a-Si3N4 with 4.3 NH2/nm² and 4.3 NH/nm², reaction N-H* + Hf(NMe2)4 → N-Hf(NMe2)3* + HNMe2 (Hf(NMe2)4 = tetrakis(dimethylamido)hafnium) at a full inhibitor layer of 1,2,4-triazole (bound by triazole + NH2* → C2H2N3* + NH3; 3.4 per nm²), less one molecule per cell,, in-plane cell area 1.16 nm², pressure of the gas 10 Pa; transition-state theory on ωB97M-V//r2SCAN+rVV10 (remark: not checked against measurements; its edge-sharing tetrahedra may be unusually reactive; one patch of a glass that a learned potential made; the slab has a lower form; with estimated vibrations); Arrhenius activation energy of the reaction from the adsorbed state (250 °C) 1.34 eV; log10 of the rate constant of the reaction from the adsorbed state in s⁻¹ (250 °C) 0.2; log10 of the reverse rate constant in s⁻¹ (250 °C) 12.5; log10 of the reaction probability per collision (250 °C) -7.7
amorphous Si28B6P4O75 (BPSG, 3 B : 2 P : 14 Si), reaction P-O + H2O → P-OH + H-O of one molecule with one P-O bond, at the bond with the most stable TS found; r2SCAN on r2SCAN+rVV10 geometries (remark: barely checked against measurements; the glass is a bond-switching model; probably about 0.2 eV too low, to judge by coupled cluster on molecules; a higher saddle may lie on the way; the H passes by way of another atom; includes the molecule's move from another atom, where it may react more easily); activation barrier (from the molecule's lowest state beside the bond) 1.25 eV
Si3Ge (space group P-4m2) in which As replaces 2.08% of the Ge atoms (2.5×10²⁰ cm⁻³), ordered-alloy model without spin-orbit coupling, periodic arrangement of neutral dopant atoms, undoped bulk r2SCAN cell dimensions; LAK on r2SCAN geometries (remark: not checked against measurements; the sampled k-points may miss some valleys); Fermi level above the conduction band edge 0.225 eV
TaN(001)/a-HfO2/TaN(001) stack, Ta atom (bonded to 1 O at 2.13 Å, 5 N at 2.22 to 2.30 Å and 1 Ta at 2.80 Å; in the electrode's outer plane) in a stack; r2SCAN (remark: one small model of the interface); Bader charge of Ta (ground state) 1.86 e
amorphous In-Ga-Zn oxide (In:Ga:Zn = 1:1:4), O atom (neighbours Zn at 1.93 Å (which has 4 O), Zn at 1.94 Å (4 O), Zn at 1.94 Å (4 O), In at 2.16 Å (6 O)), defect-free, quenched sample 2; LAK ΔSCF on r2SCAN geometries (remark: not checked against measurements; a learned potential made the glass); core-level O 1s binding-energy shift (relative to its element's mean in the defect-free film) -0.08 eV
gas-phase reaction Y(NH2)3 → Y(NH2)2 + NH2; a collision-limit estimate on r2SCAN-D4//PBE0-D3(BJ) (remark: not checked against measurements); log10 of an upper bound on the high-pressure rate constant in s⁻¹ (200 °C) -24.3; log10 of an upper bound on the high-pressure rate constant in s⁻¹ (300 °C) -16.8; log10 of an upper bound on the high-pressure rate constant in s⁻¹ (400 °C) -11.6
reaction Ni(iPr-dad)2(g) + 2 SiH4(g) → NiSi2(s) + 8/3 CH3C(CH2)NH2(g) + 4/3 CH2CNH(g) + 8/3 C2H4(g) + 10/3 H2(g), iPr-dad: 1,4-diisopropyl-1,4-diazabutadiene; r2SCAN+rVV10//rev-vdW-DF2 (remark: this method missed its lab check, putting depositions too far uphill); electronic reaction energy 3.74 eV; reaction free energy with each gas at 1 bar (200 °C) -2.15 eV; reaction free energy with each gas at 1 bar (300 °C) -3.29 eV; reaction free energy with each gas at 1 bar (400 °C) -4.42 eV
bare Si(100), with buckled dimers (p(2×2)), C atom (in CH3; bonded to 3 H, and to Si of the surface; one of 2 alike) of reacted InMe3 (split into CH3In (on Si) and 2 × CH3 (on Si)), coverage 0.85 per nm²; PBEsol ΔSCF on r2SCAN+rVV10 geometries (remark: not checked against measurements; other products may be lower); core-level C 1s binding-energy shift (relative to C bonded to 3 H and In in gaseous InMe3) -0.49 eV
cyclo[CH2CH2CH2CH2CH] adsorbed on Ni/Si-terminated NiSi(010) (axes b < a < c); r2SCAN+rVV10//rev-vdW-DF2 (remark: the same calculation in rev-vdW-DF2 missed its lab check); formation energy (against CH4(g) and H2(g)) 3.20 eV
D022 Al3Ta, geometry optimized at the r²SCAN level; HSE06; ballistic conductance per area (across the (001) plane) 0.0974 ×10¹⁵ S/m²; ballistic conductance per area (across the (100) plane) 0.102 ×10¹⁵ S/m²; ballistic conductance per area (across the (110) plane) 0.0997 ×10¹⁵ S/m²; ballistic conductance per area (across the (101) plane) 0.105 ×10¹⁵ S/m²; ballistic conductance per area (across the (111) plane) 0.102 ×10¹⁵ S/m²
gas-phase dissociative electron attachment e⁻ + Ru(C4H6)(CO) → Ru(CO)⁻ + 1,3-C4H6, ligand: butadiene; PBE0-D3(BJ)//ωB97X-D3(BJ) (remark: not checked against measurements); thermochemical threshold energy at 0 K 1.55 eV
amorphous SiBCN with 8% H (modelled as Si28B24N54C8H10), one Kr atom, at one cell's lowest site, centred 3.08 Å from the nearest atom of the undisturbed glass, closest contact Kr to H 3.08 Å; rev-vdW-DF2 on r2SCAN+rVV10 geometries (remark: not checked against measurements; the glass is a bond-switching model); solution energy (from the free gas, negative if bound) -0.44 eV
gas-phase oxidative addition Ir(C2H4)Cp + NH3 → IrH(C2H4)(NH2)Cp; PW6B95-D3(BJ)//ωB97X-D3(BJ) (remark: the same calculation in ωB97M-V missed its lab check on activation energies); activation enthalpy at 298 K (from separated reactants, singlet path) 0.8 kJ/mol
monoclinic (P21/c) ZrO2 with Ga on 6.25% of the cation sites and compensating vacancies on 1.56% of the O sites, stress-free, one quasi-random Zr30Ga2O63 cell; r2SCAN+rVV10; density 5.767 g/cm³; effective polar phonon frequency 346 cm-1
amorphous In-Ga-Zn oxide (In:Ga:Zn = 2:1:2), In atom (with a share of the trapped electrons; neighbours O at 2.12, 2.17, 2.20 and 2.25 Å; nearest metal In at 2.87 Å; 2.12 Å from the defect) at an O vacancy holding one H (charge -1; as H on metal; the missing O was bonded to 3 In; nearest metals In at 2.1 Å, In at 2.1 Å, In at 2.2 Å, Ga at 3.3 Å and In at 3.3 Å); LAK on r2SCAN geometries (remark: such values missed their lab check, which had only other elements; a learned potential made the glass; metals trap two of the electrons, and in HSE06 such forms are almost never as stable as charge +1); quadrupole coupling C_Q of ¹¹⁵In -205 MHz; field-gradient asymmetry η 0.51
SiHCl(ads) → SiCl(ads) + H(ads) on Si-terminated TaSi2(10-12); optB88-vdW//rev-vdW-DF2 (remark: the same calculation in rev-vdW-DF2 missed its lab check); activation barrier from the adsorbed reactant 0.03 eV
InGaZnO4 in the amorphous phase, O atom (neighbours Ga at 1.88 Å (which has 4 O), Zn at 2.02 Å (3 O), Zn at 2.06 Å (5 O), In at 2.34 Å (3 O); 2.62 Å from the defect) at an O vacancy (charge 0; the missing O was bonded to 1 In, 1 Ga and 1 Zn; nearest metals In at 1.6 Å, Ga at 1.6 Å, Zn at 2.7 Å, Zn at 3.1 Å and Ga at 3.4 Å), spectral broadening 1 eV, measured ZnO peak used as the energy calibration standard; r2SCAN with a full core hole (remark: not checked against measurements; a learned potential made the glass); peak cross-section of the O K-edge absorption (1st of 2 peaks) 1.28 Mb; peak cross-section of the O K-edge absorption (2nd of 2 peaks) 0.60 Mb
clean W(110), reaction EtSH → SEt* + H* (by S-H scission; EtSH = ethanethiol), in-plane cell area 1.13 nm², pressure of the gas 10 Pa; transition-state theory on optB88-vdW//r2SCAN+rVV10 (remark: r2SCAN+rVV10 missed its lab check on sticking probabilities; an upper limit; no saddle was found); log10 of the net rate per site in s⁻¹, ignoring competing reactions (150 °C) 4.5; log10 of the net rate per site in s⁻¹, ignoring competing reactions (250 °C) 4.5; log10 of the net rate per site in s⁻¹, ignoring competing reactions (350 °C) 4.4; log10 of the net rate per site in s⁻¹, ignoring competing reactions (450 °C) 4.4
Ag (Fm-3m), In_Ag–Zn_Ag defect pair, separated by 4.13 Å, their lattice sites by 4.11 Å, 4 host atoms adjacent to both, 108-site supercell; r2SCAN (remark: this method missed its lab check on indium's pairs in Cu and Ag); binding energy (positive if they attract) -0.008 eV
beta-Ga2O3 (C2/m), chromium dopant on a gallium site (Cr_Ga), 6-coordinate Ga site, mean Ga–O bond length 2.00 Å, spin-only moments 1 μB (charge +2) and 2 μB (charge +1), charge +2 in a higher-lying local minimum; r2SCAN (remark: may be a broken-symmetry spin state; one charge would lose its carrier to a band; from an extrapolated curve; such values missed their lab check); relaxation energy (charge +2, from the geometry of charge +1) 0.59 eV; Huang Rhys factor (charge +2, from the geometry of charge +1) 12
non-crystalline Al2O3 with 7.2 surface OH groups per square nanometer, MoCl5 adsorbed on a full inhibitor layer of iodoethane (bound by EtI + H* → C2H5* + HI; 4.5 per nm²), less one molecule per cell,, surface cell area 1.11 nm²; transition-state theory on r2SCAN+rVV10 (remark: not checked against measurements; a better pose may have been missed; one patch of a glass that a learned potential made; the slab has a lower form; with estimated vibrations); Arrhenius activation energy of molecular desorption (400 °C) 0.58 eV; log10 of the prefactor of molecular desorption in s⁻¹ (400 °C) 16.5; log10 of the rate constant of molecular desorption in s⁻¹ (250 °C) 11.0; log10 of the rate constant of molecular desorption in s⁻¹ (400 °C) 12.2; log10 of the rate constant of molecular desorption in s⁻¹ (550 °C) 13.0
bare Mo(110), ordered monolayer of the carboxylic acid C5H10O2 (R-COOH → RCOO* + ½ H2, R = butyl); BEEF-vdW on rev-vdW-DF2 geometries (remark: this kind of calculation missed its lab check; at one density or more, a carboxylate has bent over, and binds through its carbon too); packing density with the lowest energy per molecule (out of 3.58, 4.09 and 4.77) 3.58 molecules/nm²
wurtzite GaN with Y on 16.7% of the cation sites, (0001) film at -2% biaxial strain, one quasi-random Ga40Y8N48 cell, lowest unconstrained path found for polarization reversal in 48 formula units; HSE06 on r2SCAN+rVV10 geometries; calculated band gap (at the transition state) 3.01 eV
isolated Ag_ad on θ-TaN(0001) (clean, Ta termination); r2SCAN+rVV10 (remark: this method missed its lab check on barriers; the slab's magnetism may be an artefact); hopping diffusion barrier in the easiest direction 0.152 eV